WMn₄Al₃ intermetallic in P4/mmm / DFT (r2SCAN) (remark: metallic, and in good metals electrons carry most of the heat) / Pugh's ductility index (B/G) 1.41 / compressional wave velocity 6.11 km s⁻¹ / S-wave velocity VS 3.69 km s⁻¹ / average sound speed v_avg 4.08 km s⁻¹ / Debye temperature 513 K / κL,min 1.3 W/mK
indium vanadium oxide (InVO₄) in C2/m / DFT (r2SCAN) / mean atoms-in-molecules (AIM) basin volume for In 12.4 Å3 / mean atoms-in-molecules (AIM) basin volume for V 6.7 Å3 / mean atoms-in-molecules (AIM) basin volume for O 14.5 Å3
CoZn in P4/mmm / DFT (r2SCAN) / Fermi-level DOS projected onto Co 3d orbitals (per eV per Co atom) 0.97 / Fermi-level DOS projected onto Zn 3d orbitals (per eV per Zn atom) 0.009
Ba₄CuAg₃ intermetallic in Pmm2 / DFT (r2SCAN) / bulk modulus B0 22 GPa
mercury scandium neptunium oxide (HgScNpO₆) in P312 / DFT (r2SCAN) / energy separation ΔE to the next valence band 0.26 eV
K3Bi2PuTe6 in C2/m / r2SCAN+rVV10 / average volume per atom 36 A^3/atom
ErTl intermetallic in Pm3̄m / DFT (r2SCAN) (remark: metallic, and in good metals electrons carry most of the heat) / Pugh's ductility index (B/G) 3.32 / compressional wave velocity 2.75 km s⁻¹ / S-wave velocity VS 1.27 km s⁻¹ / average sound speed v_avg 1.44 km s⁻¹ / Debye temperature 144 K / κL,min 0.34 W/mK
francium molybdenum bromide (Fr₂MoBr₆) in Fm3̄m / r2SCAN+U+rVV10 shifted to the HSE06 gap / static index of refraction (electronic only) 2.08 / electronic part of the relative permittivity (εel) 4.34 / optical constant n at 589 nm 2.00 / energy at which direct absorption first reaches 1 per micrometre 1.48 eV / calculated optical absorption onset relative to Eg 0.20 eV / energy at which direct absorption first reaches 10 per micrometre 3.69 eV